Calculated properties

BeCd2SeTe2 [I-4m2], (100) facet, 10.6 Å film / PBEsol / computed band gap: 1.30 eV
ZnInF6 [R-3], (11-20) facet, 5.3 Å film / r2SCAN / work function: 10.22 eV
Na2BeGeCl6 [R3] / PBEsol / volume: 24.7 Å³/atom
CoIn5 [I4/mcm], (100) facet, 3.5 Å film / MS-B86bl (remark: doubtful: it includes the strain energy of another functional's geometry) / surface energy: 0.58 J/m2
Nb2Fe3Co [P63/mmc], substitutional Al on the Fe site (Al(Fe)), 1 in 18 / BEEF-vdW / density of states within about 0.4 eV of the Fermi level: 1.358 states/eV per atom / spin polarisation near the Fermi level: -6.73 % / net spin moment of the cell: 32.33 μB / largest spin moment on one atom: 1.873 μB
LaPt6Ge3Si [P-6m2], Ni substituting for Pt (11-fold site), 1 in 18 / HSE06 / substitution energy: 0.62 eV
NiNb2S6 [C2/m], neutral S interstitial, 27-atom cell, from the pure elements / MACE-MPA-0 (machine-learned potential) (remark: doubtful: it includes the strain energy of another functional's geometry) / formation energy: 0.60 eV
AgSCO3F3 [R-3], two-dimensional structure, 1 layer / PBEsol+D3(BJ) / electron affinity: 3.48 eV